Simulation summary

r2SCAN on r2SCAN+rVV10 geometries predicts that a surface Ta atom (bonded to 10 Ta, and to Cl of the adsorbate; level with the adsorbate-free surface's top heavy atom; one of 3 alike) beside intact adsorbed SiMe3Cl on bare Ta(110) (coverage 0.81 per nm²) (remark: at best metastable, as a reacted form is lower) has a Bader charge of Ta (ground state) of -0.03 e, a Bader charge of Ta (with the core hole, counting its charge) of -0.70 e and a range of the initial-state Ta 4f7/2 shifts over the like atoms (highest less lowest) of 0.07 eV. r2SCAN on r2SCAN+rVV10 geometries gives a surface Ta atom (bonded to 5 N, and to Cl of the adsorbate; 0.5 Å below the adsorbate-free surface's top heavy atom; one of 3 alike) beside reacted PCl3 (split into P (on N and Ta) and 3 × Cl (on Ta)) on clean, distorted cubic TaN(100) surface (coverage 0.65 per nm²) (remark: the thin slab distorts; the surface is metastable, as it has a lower form; other products may be lower) a Bader charge of Ta (ground state) of 2.04 e, a Bader charge of Ta (with the core hole, counting its charge) of 1.53 e and a range of the initial-state Ta 4f7/2 shifts over the like atoms (highest less lowest) of 0.09 eV. DFT (r2SCAN) gives a Ta–N defect pair (Ta$_{\mathrm{Hf}}$–N$_{\mathrm{O}}$) in HZO (space group Pc, No. 7) (polar orthorhombic phase, Hf and Zr in alternate (001) planes, charge +2, on the O site with 2 Hf at 2.04 to 2.13 Å and 1 Zr at 2.17 Å, atom: Ta with 6 O at 1.97 to 2.10 Å and 1 N at 2.13 Å, part of the defect) a Bader charge of Ta (ground state) of 2.88 e. DFT (r2SCAN) predicts that Ta diffusing by the vacancy mechanism in tungsten carbide (space group P$\bar{6}$m2, No. 187) (on W's site, paired with a vacancy of W) has a Bader charge of Ta (at the transition state) of 1.90 e, a magnetic moment of Ta (at the transition state) of 0 μB, a relaxation volume (at the transition state) of 2.3 Å³, a shortest Ta-C distance (at the transition state) of 2.19 Å and a shortest Ta-W distance (at the transition state) of 2.84 Å.